compound & space group & functional & remark & ΔH$_{mix}$ relative to Zr$_5$IrGa$_2$ (I4/mmm) and V$_5$IrGa$_2$ (I4/mmm) [meV atom⁻¹] \\
\hline
orthorhombic Zr$_2$V$_3$IrGa$_2$ & Imm2 & DFT-HSE06 & doubtful: it includes the strain energy of another functional's geometry & 13.44 \\
tetragonal ZrV$_4$IrGa$_2$ & I4/mmm & r2SCAN+rVV10 & doubtful: it includes the strain energy of another functional's geometry & 105.7 \\